Computed values

rhombohedral Li$_2$CaAg$_2$As$_2$ [No. 166], +0.75% [0001] uniaxial strain by PET-MAD-S 1.6 (machine-learned potential) -> energy relative to the unstrained cell 0.238 meV/atom, uniaxial stress, positive in tension 0.570 GPa
Mn2Rh3Sb [P-3m1], +3% biaxial strain in the (0001) plane, other dimensions held by GGA-PBEsol (remark: doubtful) -> energy relative to the unstrained cell 33.42 meV/atom
tetragonal SrPbSn$_2$O$_6$ [No. 121], biaxially strained by +3% in the (100) plane, cell otherwise fixed by PET-MAD-S 1.6 (machine-learned potential) -> energy relative to the unstrained cell 26.28 meV/atom, mean in-plane stress, positive in tension 9.758 GPa
rhombohedral In$_3$Al$_2$N$_2$P$_3$ [No. 160], -2% equibiaxial strain in (0001) by GAM -> energy relative to the unstrained cell 9.407 meV/atom, mean in-plane stress, positive in tension -3.841 GPa
orthorhombic Ba$_2$HfSTe$_2$Se [No. 71], -0.8% equibiaxial strain in (010) by r²SCAN -> energy relative to the unstrained cell 1.502 meV/atom, mean in-plane stress, positive in tension -0.870 GPa
Pb7S3Se3Te [R3m], -1% biaxial strain in the (0001) plane by r²SCAN -> energy relative to the unstrained cell 1.480 meV/atom, mean in-plane stress, positive in tension -0.788 GPa
triclinic Cd$_4$Hf$_3$SnO$_{12}$ [No. 2], under uniaxial strain of +3% in the [001] direction, other dimensions fixed by PET-OMat-S (machine-learned potential) -> energy relative to the unstrained cell 9.528 meV/atom, uniaxial stress, positive in tension 7.715 GPa
rhombohedral Al$_2$NP [No. 160], +0.8% equibiaxial strain in (10$\bar{1}$0) by PBEsol+D3 -> energy relative to the unstrained cell 1.375 meV/atom, mean in-plane stress, positive in tension 1.889 GPa
orthorhombic perovskite SrZrO$_3$ [No. 62], -1.2% [100] uniaxial strain by GGA-PBEsol -> energy relative to the unstrained cell 1.293 meV/atom, uniaxial stress, positive in tension -2.521 GPa
trigonal Au$_3$InBi [No. 156], +3% equibiaxial strain in (0001) by r²SCAN (remark: doubtful) -> energy relative to the unstrained cell 12.04 meV/atom
Au6InSn [Cmmm], +0.75% shear strain between [100] and [010] by PET-OMat-S (machine-learned potential) -> energy relative to the unstrained cell 0.046 meV/atom, shear stress 0.107 GPa
tetragonal SiO$_2$ [No. 141], -1% [100] uniaxial strain by BKS (force field) -> energy relative to the unstrained cell 0.809 meV/atom, uniaxial stress, positive in tension -1.265 GPa
rhombohedral As$_2$SSe$_2$ [No. 166], +1.2% [11$\bar{2}$0] uniaxial strain by rev-vdW-DF2 -> energy relative to the unstrained cell 0.944 meV/atom, uniaxial stress, positive in tension 1.165 GPa
monoclinic ZrTeSe$_4$ [No. 12], -1.5% equibiaxial strain in (100) by PET-OMat-S+D3(BJ) (machine-learned potential) -> energy relative to the unstrained cell 4.023 meV/atom, mean in-plane stress, positive in tension -1.698 GPa
NdMgPO [R-3m], +1.6% biaxial strain in the (11-20) plane, other dimensions held by PET-OMat-S (machine-learned potential) -> energy relative to the unstrained cell 5.718 meV/atom, mean in-plane stress, positive in tension 2.881 GPa
scheelite-type NaO4I [I41/a], +0.5% biaxial strain in the (001) plane by LDA -> energy relative to the unstrained cell 0.196 meV/atom, mean in-plane stress, positive in tension 0.464 GPa
chalcopyrite-type CuPN$_2$, +1.6% equibiaxial strain in (100) by PET-OMat-S (machine-learned potential) -> energy relative to the unstrained cell 4.627 meV/atom, mean in-plane stress, positive in tension 4.634 GPa
tetragonal Y$_3$Ru$_2$In [No. 123], +2% [100] uniaxial strain by PET-MAD-S 1.6 (machine-learned potential) -> energy relative to the unstrained cell 4.094 meV/atom, uniaxial stress, positive in tension 2.923 GPa
monoclinic Lu$_2$Br$_5$ [No. 11], under uniaxial strain of +3% in the [010] direction, other dimensions fixed by r²SCAN+D3(BJ) -> energy relative to the unstrained cell 5.884 meV/atom, uniaxial stress, positive in tension 2.118 GPa
trigonal UCu$_2$P$_2$ [No. 164], +0.75% equibiaxial strain in (10$\bar{1}$0) by SevenNet-l3i5 (machine-learned potential) -> energy relative to the unstrained cell 0.903 meV/atom, mean in-plane stress, positive in tension 1.169 GPa
Au8In2Bi [P-1], -1.6% biaxial strain in the (100) plane by MACE-MPA-0 (machine-learned potential) (remark: doubtful) -> energy relative to the unstrained cell 1.328 meV/atom, mean in-plane stress, positive in tension -0.628 GPa
triclinic Zn$_2$Ge$_2$PAs$_3$ [No. 1], under uniaxial strain of +2% in the [100] direction, other dimensions fixed by r²SCAN -> energy relative to the unstrained cell 3.557 meV/atom, uniaxial stress, positive in tension 2.601 GPa
trigonal La$_2$Y$_3$LuO$_9$ [No. 156], -2.4% [0001] uniaxial strain by SevenNet-0 (machine-learned potential) -> energy relative to the unstrained cell 2.746 meV/atom, uniaxial stress, positive in tension -2.463 GPa
orthorhombic Ti$_2$Mo$_2$CN [No. 44], -4.5% equibiaxial strain in (100) by PET-MAD-S 1.6 (machine-learned potential) -> energy relative to the unstrained cell 67.36 meV/atom, mean in-plane stress, positive in tension -21.08 GPa